{"compound": "LaAgMo2O8", "space_group": "I-4", "method": "DFT (r2SCAN)", "dNN(Mo–O) [Å]": 1.78, "dNN(La–O) [Å]": 2.49, "dNN(Ag–O) [Å]": 2.53}